Crystal, Space group, System, Functional, Result
AlGa4BN6, P3m1, -, GGA-PBEsol, lattice constant a 3.086 Å; lattice constant c 15.03 Å; density 5.366 g/cm³; mean distance to the nearest neighbour 1.834 Å
Nb2TaCN2, P3m1, -, GGA-PBE, lattice constant a 2.990 Å; lattice constant c 8.625 Å; density 10.12 g/cm³; mean distance to the nearest neighbour 2.232 Å
ordered Sn0.5Ge0.5O, Cmc2_1, at a pressure of 2 GPa, rev-vdW-DF2, lattice constant a 4.632 Å; lattice constant b 4.851 Å; lattice constant c 11.05 Å; density 5.976 g/cm³; mean distance to the nearest neighbour 1.988 Å; shortest distance from Sn to its first shell of neighbours 2.159 Å
Ba3SrZr2O8 (barium strontium zirconium oxide), Amm2, [001] axis strained uniaxially by -1.5%, r²SCAN, lattice constant a 5.933 Å; lattice constant b 5.933 Å; lattice constant c 13.10 Å; density 5.833 g/cm³; mean distance to the nearest neighbour 2.219 Å; shortest distance from Ba to its first shell of neighbours 2.510 Å